Computed values

We ran SevenNet-l3i5 (machine-learned potential) on NbMoCN (space group P3m1) (P3m1-type order, 62% pairs of dissimilar atoms) and found that its average volume per atom is 10.8 Å^3/atom.
We ran revPBE on PbSrZrSnO6 (space group P4/mmm) and found that its calculated energy band gap is 2.15 eV.
We ran PBE on sodium iron trifluoride (NaFeF3) (space group Cmcm) (+1.5% biaxial strain in (010), no Poisson relaxation) and found that its net magnetization is 0.80 μB/atom.
When Zr2Ge2PBr (space group P4mm) is calculated with PET-MAD-S 1.6 (machine-learned potential), the formation energy per atom is -0.89 eV atom⁻¹.